Q: What does DFT-PBE give for monoclinic VPd$_3$Ni$_2$SiGe$_2$ (space group Pm)?
A: The density of states within about 0.2 eV of the Fermi level is 0.650 states/eV per atom, the spin polarisation near the Fermi level is -18.02 % and the largest spin moment on one atom is 0.998 μB.

Task: estimate the SevenNet-l3i5 (machine-learned potential) result for hexagonal FeWN$_2$ (space group P$\bar{6}$m2).
Answer: formation energy -0.3 eV/atom

Q: What does WC give for orthorhombic HfNbTi$_2$O$_8$ (space group Cmmm)?
A: The net magnetic moment is 0.1 μB/atom.

Task: estimate the PBE+U result for monoclinic CsVAs$_2$O$_8$ (space group C2/m).
Answer: net magnetic moment 0.0 μB/atom

Task: estimate the DFT-HSE06 result for a two-dimensional (2D) nanosheet of Bi$_3$SbTe$_6$ (-1.2% in-plane biaxial strain).
Answer: electron affinity 4.0 eV

Q: What does DFT-PBE give for Pd3AuSn2 (space group P-3m1) (-2% uniaxial strain along [1-100])?
A: The theoretical band gap is 0.0 eV.

Task: estimate the DFT (LDA) result for tetragonal SiS$_2$ (space group I$\bar{4}$2d) (lattice fixed to that of GeS$_2$).
Answer: mean distance to the nearest neighbour 2.145 Å and mean distance from the Si site to its 4 nearest neighbours 2.145 Å

Q: What does PET-MAD-S 1.6 (machine-learned potential) give for monoclinic ordered SnSi$_{1.5}$Ge$_{0.5}$Sb$_4$ (space group Pm)?
A: The volume is 32 Å³/atom.

Task: estimate the DFT-PBE result for CoCu (space group P-6m2).
Answer: density of states within about 0.4 eV of the Fermi level 0.700 states/eV per atom, spin polarisation near the Fermi level -50.40 %, largest spin moment on one atom 1.627 μB and energy relative to the P63/mmc order -81.12 meV/atom

Task: estimate the PET-OMat-S+D3(BJ) (machine-learned potential) result for trigonal ordered WS$_{0.75}$SeTe$_{0.25}$ (space group P3m1) (under an applied pressure of 0.5 GPa).
Answer: volume 19 Å³/atom

Task: estimate the DFT-PBEsol result for rhombohedral Na$_2$NiO$_6$ (space group R$\bar{3}$) (lattice fixed to that of Na$_2$PdO$_6$).
Answer: net magnetic moment 0.2 μB/atom

Q: What does DFT-PBE give for cubic WFe$_2$Al (space group Fm$\bar{3}$m) (remark: not the ground state)?
A: The formation energy is -0.2 eV/atom.